Calculations on Ga₂MoTi₅ [P-4m2] with r2SCAN meta-GGA yield a universal anisotropy index (5G_V/GR + KV/KR − 6) of 0.20.

Calculations on MgSc₄Y [P4/mmm] with r2SCAN meta-GGA yield a universal anisotropy index (5G_V/GR + KV/KR − 6) of 4.2.

With r2SCAN meta-GGA, we obtain for Ga₄InBa₂Ge₃ [P-4m2] a universal anisotropy index (5G_V/GR + KV/KR − 6) of 2.3.

With r2SCAN+rVV10, we obtain for O₂RhF₆ [P-1] a universal anisotropy index (5G_V/GR + KV/KR − 6) of 0.79.

Calculations on Al₂Ir₂NiFeTi₂ [P-4m2] with r2SCAN meta-GGA yield a universal anisotropy index (5G_V/GR + KV/KR − 6) of 1.7.

With r2SCAN meta-GGA, we obtain for MoVNb₄ [P-3m1] a universal anisotropy index (5G_V/GR + KV/KR − 6) of 0.81.

Calculations on PdPt4Ag [P4/mmm] with r2SCAN meta-GGA yield a universal anisotropy index (5G_V/GR + KV/KR − 6) of 1.0.

With r2SCAN meta-GGA, we obtain for VHfSi [I4/mmm] a universal anisotropy index (5G_V/GR + KV/KR − 6) of 8.1.

With r2SCAN meta-GGA, we obtain for Ga₉Pd₂Ho₃ [Immm] a universal anisotropy index (5G_V/GR + KV/KR − 6) of 0.69.

With r2SCAN meta-GGA, we obtain for MgSc₃ [P4/mmm] a universal anisotropy index (5G_V/GR + KV/KR − 6) of 3.9.

Calculations on Sc7Sn3C2 [Cmmm] with r2SCAN meta-GGA yield a universal anisotropy index (5G_V/GR + KV/KR − 6) of 1.3.

With r2SCAN meta-GGA, we obtain for InAg₂F₆ [P2₁/c] a universal anisotropy index (5G_V/GR + KV/KR − 6) of 6.2.

With r2SCAN meta-GGA, we obtain for In₂Ti₂Mg [P4/mbm] a universal anisotropy index (5G_V/GR + KV/KR − 6) of 2.8.

With r2SCAN meta-GGA, we obtain for CuPdNi₂ [P4/mmm] a universal anisotropy index (5G_V/GR + KV/KR − 6) of 1.0.

Calculations on Ni2IrZn [Pmm2] with r2SCAN meta-GGA yield a universal anisotropy index (5G_V/GR + KV/KR − 6) of 1.2.

With r2SCAN meta-GGA, we obtain for Co₂BaN₂ [I4/mcm] a universal anisotropy index (5G_V/GR + KV/KR − 6) of 8.0.